{"formula": "Na4Sc3TcO8", "sg": "R-3m", "xc": "DFT (r2SCAN)", "mean atomic volume [Å^3/atom]": 11.4}
{"formula": "Al3Rh4Zr", "sg": "No. 166", "xc": "DFT (r2SCAN)", "main component Vzz of the EFG tensor at Zr [×10²¹ V/m²]": -1.23, "EFG asymmetry parameter η at the Zr site": 0.00, "size of the Zr NMR quadrupolar coupling CQ [MHz]": 5.25, "highest Zr NQR frequency [MHz]": 1.58}
{"formula": "Sn2Ni2La", "sg": "No. 139", "xc": "DFT (r2SCAN)", "mean atomic volume [Å^3/atom]": 20.8}
{"formula": "PtRhW", "sg": "No. 44", "xc": "DFT (r2SCAN)", "5d-projected electron count per W site in the occupied bands": 4.8, "W 5d-band center vs. EF (occupied states) [eV]": -3.20, "4d-projected electron count per Rh site in the occupied bands": 8.2, "Rh 4d-band center vs. EF (occupied states) [eV]": -2.92, "5d-projected electron count per Pt site in the occupied bands": 8.8, "Pt 5d-band center vs. EF (occupied states) [eV]": -4.17}
{"formula": "GaZn3Th", "sg": "No. 107", "xc": "DFT (r2SCAN)", "ħω_p (intraband, unscreened) [eV]": 4.64, "lowest bare plasma energy over all polarisations [eV]": 4.47, "ħω of the lowest plasmon [eV]": 13.91, "−ε′/ε″ (633 nm)": 0.03, "opaque-surface solar absorptance α_sol [%]": 41, "daylight transmission at 10 nm thickness [%]": 19}
{"formula": "Sr3Hf2O7", "sg": "Ccce", "xc": "DFT (r2SCAN)", "inverse volume compressibility [GPa]": 140}
{"formula": "TiNbAs2", "sg": "P-3m1", "xc": "DFT (r2SCAN)", "mean Bader atomic volume of titanium [Å³]": 10.5, "mean Bader atomic volume of niobium [Å³]": 14.7, "mean Bader atomic volume of arsenic [Å³]": 22.9}
{"formula": "VYGe", "sg": "No. 129", "xc": "DFT (r2SCAN)", "reflectance at 450 nm [%]": 46, "reflectance at 550 nm [%]": 47, "reflectance at 633 nm [%]": 51, "reflectance at 650 nm [%]": 51}
{"formula": "Zn2Mn", "sg": "No. 191", "xc": "DFT (r2SCAN)", "ρ × λ (worst axis) [×10⁻¹⁶ Ω m²]": 18.6}
{"formula": "InPd4Mn", "sg": "No. 12", "xc": "DFT (r2SCAN)", "maximum local spin magnetic moment μ_spin within a sphere [Bohr magnetons]": 4.16}
{"formula": "PaLi7O6", "sg": "No. 1", "xc": "r²SCAN shifted to the HSE06 gap", "n∞": 1.76, "ε∞": 3.08, "589 nm refractive index": 1.78, "double refraction at long wavelengths": 0.027, "589 nm birefringence": 0.028, "Abbe's number": 48}
{"formula": "Be2LiKF6", "sg": "No. 15", "xc": "DFT (r2SCAN)", "mean Bader atomic volume of potassium [Å³]": 17.2, "mean Bader atomic volume of lithium [Å³]": 3.2, "mean Bader atomic volume of beryllium [Å³]": 1.3, "mean Bader atomic volume of fluorine [Å³]": 14.6}